DFT results

Q: What does r²SCAN+D4 give for NbTe4I (space group C2/c, #15)?
A: The density is 6.08 g/cm³ and the energy above competing phases is -2 meV/atom.

Task: estimate the DFT (r2SCAN) result for Sr2NH (space group R-3m, #166).
Answer: density 4.00 g/cm³ and energy above competing phases -35 meV/atom

Q: What does r²SCAN+rVV10 give for SrAl2Te4 (space group I422, #97)?
A: The density is 4.69 g/cm³ and the cohesive energy is 3.76 eV/atom.

Q: What does r²SCAN+rVV10 give for InI2Cl (space group Cmcm, #63)?
A: The density is 3.83 g/cm³, the energy above competing phases is 121 meV/atom and the cohesive energy is 2.49 eV/atom.

Task: estimate the DFT (r2SCAN) result for NaCuO2 (space group Cmcm, #63).
Answer: density 3.82 g/cm³, energy above competing phases 9 meV/atom and cohesive energy 3.81 eV/atom

Task: estimate the DFT (r2SCAN) result for Na3BaHg2 (space group P6/mmm).
Answer: density 5.36 g/cm³, energy above competing phases 37 meV/atom, cohesive energy 1.29 eV/atom and states at Fermi level 0.42 per eV per atom

Q: What does DFT (r2SCAN) give for Th2AlH4 (space group I4/m, #87)?
A: The density is 8.66 g/cm³, the cohesive energy is 4.06 eV/atom and the states at Fermi level is 0.186 per eV per atom.

Q: What does DFT (r2SCAN) give for NaBaSi2O6 (space group Fm-3m, #225)?
A: The density is 5.22 g/cm³, the energy above competing phases is 479 meV/atom, the cohesive energy is 5.32 eV/atom and the states at Fermi level is 0.41 per eV per atom.

As measured, TaSe2 (R3m) has a density of 8.6 g/cm³ (3R).
Q: What does r²SCAN+rVV10 give for 3R-TaSe2?
A: The density is 8.39 g/cm³ and the states at Fermi level is 0.47 per eV per atom.

Task: estimate the DFT (r2SCAN) result for Zn7Al (space group Fm-3m, #225).
Answer: density 6.87 g/cm³, energy above competing phases 29 meV/atom, cohesive energy 1.70 eV/atom and states at Fermi level 0.29 per eV per atom

Task: estimate the DFT (r2SCAN) result for BaHoCo2O5 (space group P4/mmm, #123).
Answer: density 7.46 g/cm³ and states at Fermi level 0.39 per eV per atom

Q: What does r²SCAN+rVV10 give for Zr3Pt (space group Pm-3n, #223)?
A: The density is 9.76 g/cm³, the energy above competing phases is 24 meV/atom, the cohesive energy is 6.61 eV/atom and the states at Fermi level is 1.19 per eV per atom.